| compound | symmetry | system | theory | electronic DOS in a window of about ±0.2 eV centered on the Fermi energy [states/eV per atom] | strain-induced change in total energy [meV atom⁻¹] | direction-averaged in-plane stress σ_ip (positive for tension) [GPa] |
|---|---|---|---|---|---|---|
| MoPd4 | I4/m, tetragonal | under biaxial strain of +3% in the (001) plane, other dimensions fixed | DFT (r2SCAN) | 0.823 | 34.59 | 11.39 |